Computed values

crystal	space group	case	functional	remark	result
CH$_{3}$C(CH$_{3}$)NCH(a) → CH$_{3}$C(CH$_{2}$)NCH(a) + H(a) on the Si-terminated (111) face of CoSi$_{2}$	-	-	harmonic transition-state theory on optB88-vdW//rev-vdW-DF2	the same calculation in rev-vdW-DF2 missed its lab check on barriers	log10 of the forward rate constant in s⁻¹ (200 °C) 3.1; log10 of the forward rate constant in s⁻¹ (300 °C) 4.7; log10 of the forward rate constant in s⁻¹ (400 °C) 5.9; log10 of the backward rate constant in s⁻¹ (300 °C, per site at unit coverages) 7.5
a-InGaZnO (In:Ga:Zn = 4:1:1)	-	O atom (bonded to 4 In; 3.93 Å from the defect) at an O vacancy holding one H (charge +1; as H on metal; the missing O was bonded to 1 In and 2 Ga; nearest metals Ga at 1.8 Å, In at 2.3 Å, Ga at 2.7 Å, In at 3.6 Å and In at 3.6 Å)	HSE06 on r2SCAN geometries	such values missed their lab check; a learned potential made the glass	quadrupole coupling C_Q of ¹⁷O -1.84 MHz
aqueous N$_{2}$H$_{5}$⁺ ion	-	singlet, protonated at amine N; ligand, in any protonation state: hydrazine	ωB97M-V/SMD//B3LYP-D4 with no outer waters	-	intrinsic atomic orbital charge on the most negative donor atom -0.55 e; intrinsic atomic orbital charge on the most positive H 0.402 e
3C-SiC	F$\bar{4}$3m	Ru$_{Si}$ center, global-minimum configuration found for each charge state	hybrid DFT (HSE06)	not checked against measurements	transition level above valence band (+1/0) 0.80 eV; pressure coefficient of the transition level's height above the valence band (+1/0) 6 meV/GPa; pressure coefficient of the transition level's depth below the conduction band (+1/0) -8 meV/GPa